First-principles data

Compound, Symmetry, Case, Theory, Remark, Result
Ba3Sc2Sb4, C2/m, "neutral vacancy on the Sb sublattice (3-fold site), cell size N_atoms = 36", DFT (r2SCAN), -, cell spin magnetic moment 1 μB; maximum spin magnetic moment on a single atom 0.176 μB
Sn2O3, -, "Bi substituting for Sn (6-fold site) in a sheet, 1 in 12", DFT (r2SCAN), -, cell spin magnetic moment 1 μB; maximum spin magnetic moment on a single atom 0.122 μB
CrNiF6, R-3, "O substituting for F, 1 out of 24", r²SCAN+rVV10, -, cell spin magnetic moment 1 μB; maximum spin magnetic moment on a single atom 1.821 μB
K3H2GeNO3, P-1, "Ga substituting for Ge, 1 out of 4", DFT (PBEsol), -, cell spin magnetic moment 1 μB; maximum spin magnetic moment on a single atom 0.430 μB
cristobalite-type germanium oxide, P4_12_12, "Li substituting for Ge, 1 out of 8", SCAN, -, cell spin magnetic moment 1 μB; maximum spin magnetic moment on a single atom 0.387 μB
SrBi2O6, P-31m, "neutral Sr-on-Bi antisite defect, cell size N_atoms = 27", DFT (r2SCAN), -, cell spin magnetic moment 2.999 μB; maximum spin magnetic moment on a single atom 0.386 μB
KLaSiS4, P2_1, "neutral K-on-La antisite defect, cell size N_atoms = 28", DFT (r2SCAN), "doubtful: the moment doesn't fit the electron count, so bands are partly filled on this k-mesh", cell spin magnetic moment 1.333 μB; maximum spin magnetic moment on a single atom 0.209 μB
Ba2SeH2, P-3m1, "neutral vacancy on the H sublattice, cell size N_atoms = 30", mTASK, -, cell spin magnetic moment 1 μB; maximum spin magnetic moment on a single atom 0.029 μB
ordered Ga0.25Al0.75P, Pmm2, "neutral vacancy on the Ga sublattice, 32-atom supercell under -0.75% (100) biaxial strain ({110} of the parent cubic lattice)", PBEsol+D3(BJ), "doubtful: the moment doesn't fit the electron count, so bands are partly filled on this k-mesh", cell spin magnetic moment 1.885 μB; maximum spin magnetic moment on a single atom 0.139 μB
CaAl2Se4, Cccm, "neutral Al interstitial, 28-atom cell", PBEsol+D3(BJ), doubtful, cell spin magnetic moment 0.500 μB; maximum spin magnetic moment on a single atom 0.207 μB
Mg2Cd3S4Te, I-4m2, "Cu substituting for Mg, 10% Cu", r²SCAN+D3(BJ)-ATM, -, cell spin magnetic moment 0.956 μB; maximum spin magnetic moment on a single atom 0.325 μB
Cs2Co3S4, C2/m, "K substituting for Cs, 1 out of 8", DFT (r2SCAN), -, cell spin magnetic moment 35.99 μB; maximum spin magnetic moment on a single atom 2.465 μB
CsBeBr3, Cmc21, "Te substituting for Br (next to 2 Be), 1 in 18", SCAN, -, cell spin magnetic moment 1 μB; maximum spin magnetic moment on a single atom 0.446 μB
AmO2 (americium(IV) oxide), Fm-3m, "P substituting for O, 1 out of 16", DFT (PBEsol), -, cell spin magnetic moment 39 μB; maximum spin magnetic moment on a single atom 4.803 μB
Ba2LaTaO6, R-3, "Pd substituting for Ta, 1 in 4", optB86b-vdW, -, cell spin magnetic moment 0.999 μB; maximum spin magnetic moment on a single atom 0.295 μB
WMo3, Fm-3m, "Fe substituting for Mo (next to 4 Mo and 4 W), 8.33% Fe", BLYP, "doubtful: the moment doesn't fit the electron count, so bands are partly filled on this k-mesh", cell spin magnetic moment 2.42 μB; maximum spin magnetic moment on a single atom 2.231 μB
BaTiO3 (barium titanium oxide), Pm, "neutral vacancy on the O sublattice (next to 1 Ti), cell size N_atoms = 30", WC, "doubtful: the moment doesn't fit the electron count, so bands are partly filled on this k-mesh", cell spin magnetic moment 1.222 μB; maximum spin magnetic moment on a single atom 0.207 μB
chalcopyrite CGSe, -, "Rh substituting for Cu, 1 out of 8", DFT (r2SCAN), -, cell spin magnetic moment 2 μB; maximum spin magnetic moment on a single atom 1.181 μB
ordered Sc0.5Ga0.5N, P3m1, "Si substituting for Ga, 1 out of 9", DFT (LDA), doubtful, cell spin magnetic moment 0.000 μB; maximum spin magnetic moment on a single atom 0.000 μB
Na2ZrF6 (sodium hexafluorozirconate(IV)), P-31m, "neutral vacancy on the Na sublattice, cell size N_atoms = 27", DFT (LDA), -, cell spin magnetic moment 1 μB; maximum spin magnetic moment on a single atom 0.120 μB
SrInClBr2, P2_1/m, "neutral vacancy on the Cl sublattice, cell size N_atoms = 30", DFT (PBEsol), -, cell spin magnetic moment 1 μB
Cs2TaSI5, I4mm, "Br substituting for S, 1 in 4", DFT (PBEsol), doubtful, cell spin magnetic moment 0.410 μB; maximum spin magnetic moment on a single atom 0.162 μB
K2LiGaF6, Fm-3m, "Zn substituting for Ga, 1 in 4", RS-DDH, -, cell spin magnetic moment 1 μB; maximum spin magnetic moment on a single atom 0.234 μB
GeBi2Te4, R-3m, "Mo substituting for Bi, 1 in 8", DFT (LDA), -, cell spin magnetic moment 3 μB; maximum spin magnetic moment on a single atom 2.444 μB
YSiTe3, P-31m, "Sb substituting for Te, 1 out of 18", revTPSS, -, cell spin magnetic moment 1 μB; maximum spin magnetic moment on a single atom 0.234 μB
LiNbO3-type magnesium titanium trioxide, R3c, "H substituting for O, 1 out of 24", DFT (r2SCAN), -, cell spin magnetic moment 1 μB; maximum spin magnetic moment on a single atom 0.529 μB
MgGaAlO4, C2/m, "neutral vacancy on the Ga sublattice, cell size N_atoms = 42", DFT (PBEsol), -, cell spin magnetic moment 3 μB; maximum spin magnetic moment on a single atom 0.435 μB
Ca2CdI6, P-31m, "neutral vacancy on the Ca sublattice, cell size N_atoms = 27", DFT (LDA), -, cell spin magnetic moment 2 μB; maximum spin magnetic moment on a single atom 0.419 μB
SrHfO3 (strontium hafnium oxide), Cmcm, "Ir substituting for Sr (4-fold site), 1 out of 8", DFT (PBEsol), -, cell spin magnetic moment 3 μB
AgCl (silver monochloride), R3m, "S substituting for Cl (site 2 of 4), 1 out of 16", DD-RSH-CAM, doubtful, cell spin magnetic moment 1 μB
Li2FeSiO4, Pmn21, "Sb substituting for Fe, 1 in 4", optB88-vdW, -, cell spin magnetic moment 11 μB; maximum spin magnetic moment on a single atom 3.296 μB
Hf3S4Se2, -, "vanadium substituting for Hf in a sheet, 1 out of 12", DFT (r2SCAN), -, cell spin magnetic moment 1 μB; maximum spin magnetic moment on a single atom 1.088 μB